compound & symmetry & method & result \\
\hline
Y$_3$InTe & P2$_1$/m & r²SCAN+rVV10 & ⟨V$_{Bader}$⟩(Y) 20.7 Å3; ⟨V$_{Bader}$⟩(In) 43.4 Å3; ⟨V$_{Bader}$⟩(Te) 41.7 Å3 \\
Fe4Pd3Pt & Pmma & r²SCAN & ⟨V$_{Bader}$⟩(Fe) 10.8 Å3; ⟨V$_{Bader}$⟩(Pd) 16.1 Å3; ⟨V$_{Bader}$⟩(Pt) 18.5 Å3 \\
Zr2MoIr & P4/mmm & r²SCAN & ⟨V$_{Bader}$⟩(Zr) 13.5 Å3; ⟨V$_{Bader}$⟩(Mo) 20.4 Å3; ⟨V$_{Bader}$⟩(Ir) 24.6 Å3 \\
SrGaSi & P63/mmc & r²SCAN & ⟨V$_{Bader}$⟩(Sr) 20.0 Å3; ⟨V$_{Bader}$⟩(Ga) 23.9 Å3; ⟨V$_{Bader}$⟩(Si) 27.7 Å3 \\
ScAlSn & Cmcm & r²SCAN & ⟨V$_{Bader}$⟩(Sc) 12.6 Å3; ⟨V$_{Bader}$⟩(Al) 17.7 Å3; ⟨V$_{Bader}$⟩(Sn) 33.2 Å3 \\
NbNi$_6$Cu & P$\bar{6}$m2 & r²SCAN & ⟨V$_{Bader}$⟩(Nb) 12.2 Å3; ⟨V$_{Bader}$⟩(Ni) 11.4 Å3; ⟨V$_{Bader}$⟩(Cu) 10.7 Å3 \\
Cs$_5$At$_2$Cl$_3$ & C2/m & r²SCAN+rVV10 & ⟨V$_{Bader}$⟩(Cs) 41.2 Å3; ⟨V$_{Bader}$⟩(At) 68.5 Å3; ⟨V$_{Bader}$⟩(Cl) 40.1 Å3 \\
K$_2$Cu$_2$PdCl$_6$ & C2/m & r²SCAN+rVV10 & ⟨V$_{Bader}$⟩(K) 21.5 Å3; ⟨V$_{Bader}$⟩(Cu) 13.7 Å3; ⟨V$_{Bader}$⟩(Pd) 21.0 Å3; ⟨V$_{Bader}$⟩(Cl) 27.9 Å3 \\
Nb$_6$MoFe & I4/mmm & r²SCAN & ⟨V$_{Bader}$⟩(Nb) 16.8 Å3; ⟨V$_{Bader}$⟩(Mo) 18.7 Å3; ⟨V$_{Bader}$⟩(Fe) 15.4 Å3 \\
SnTaSe$_2$ & C2 & r²SCAN & ⟨V$_{Bader}$⟩(Sn) 30.4 Å3; ⟨V$_{Bader}$⟩(Ta) 13.9 Å3; ⟨V$_{Bader}$⟩(Se) 25.8 Å3 \\
CoPd$_3$ & Pm$\bar{3}$m & r²SCAN & ⟨V$_{Bader}$⟩(Co) 11.0 Å3; ⟨V$_{Bader}$⟩(Pd) 15.3 Å3 \\
ScPdIn$_5$ & P4/mmm & r²SCAN & ⟨V$_{Bader}$⟩(Sc) 13.2 Å3; ⟨V$_{Bader}$⟩(Pd) 21.1 Å3; ⟨V$_{Bader}$⟩(In) 24.4 Å3 \\